{"formula": "surface reaction *HF → *F + *H on the Mo(110) surface already carrying 7.1 fluorine atoms per nm²", "case": "periodic surface cell of 1.12 square nanometres", "xc": "harmonic transition-state theory on RPBE//rev-vdW-DF2", "remark": "the layer rearranges into a higher form than its reference, and a lower one may exist; an adsorbed state may be short-lived; the reactant is unbound in this method, so this means little", "log10 of the rate constant of the forward reaction in s⁻¹ at 200 °C": 8.6, "log10 of the rate constant of the forward reaction in s⁻¹ at 300 °C": 9.4, "log10 of the rate constant of the forward reaction in s⁻¹ at 400 °C": 10.0}